First-principles data

With AM05, we obtain for CsCl-type CoSi (Pm-3m) a DOS near E_F (about ±0.4 eV) of 0.773 states/eV per atom, a spin polarization near the Fermi level of -20.95 % and a largest atomic spin magnetic moment of 0.342 Bohr magnetons.
With HSE12s, we obtain for Fe2 Ge3 Sc2 Si1 Zr2 (#8) a DOS near E_F (about ±0.4 eV) of 0.454 states/eV per atom and a formation energy referenced to the C2/m phases of ScZrFeGe2 and ScZrFeSi2 of -18.93 meV atom⁻¹.
With GGA-PBEsol, we obtain for Pd-site Lu (site 1 of 2) in D022 TaPd3 (1 of 27 replaced) a DOS near E_F (about ±0.4 eV) of 0.456 states/eV per atom.
With r²SCAN, we obtain for C6 Hf1 Mo2 Ta4 Zr1 (#6) a DOS near E_F (about ±0.4 eV) of 0.260 states/eV per atom and a formation energy referenced to the R3m phases of HfTa2MoC3 and ZrTa2MoC3 of 0.626 meV atom⁻¹.
With OFR2, we obtain for TiAg2 (P4/nmm) a DOS near E_F (about ±0.4 eV) of 0.519 states/eV per atom.
With r²SCAN, we obtain for Ta-site Ti (site 2 of 2) in C3 Hf1 Nb1 Ta1 (#99) (1 of 8 replaced) a DOS near E_F (about ±0.4 eV) of 0.284 states/eV per atom.
With r²SCAN+D3(BJ)-ATM, we obtain for Ti-site Nb in Ga6 Ti1 (#194) (1 of 6 replaced) a DOS near E_F (about ±0.4 eV) of 0.383 states/eV per atom.
With GGA-PBEsol, we obtain for Sr substituting for Ca in CaAg2Sn (Pmmn) (1 in 8) a DOS near E_F (about ±0.4 eV) of 0.264 states/eV per atom.
With HSE12s, we obtain for ordered Ge0.125Si0.875 (#166) (+0.8% biaxial epitaxial strain on (0001), i.e. {111} referred to the cubic parent cell) a DOS near E_F (about ±0.4 eV) of 0.400 states/eV per atom.
With GGA-PBEsol, we obtain for Y4HfN5 (I4/m) a DOS near E_F (about ±0.4 eV) of 0.138 states/eV per atom.
With r²SCAN+SOC, we obtain for Hg substituting for Ga (site 4 of 6) in Ga3AlN3As (Pm) (1 in 12) a DOS near E_F (about ±0.4 eV) of 0.043 states/eV per atom.
With HISS, we obtain for Nb-site K (8-fold site) in Mn5Si3-type pentaniobium trisilicide (1 of 20 replaced) a DOS near E_F (about ±0.4 eV) of 0.435 states/eV per atom.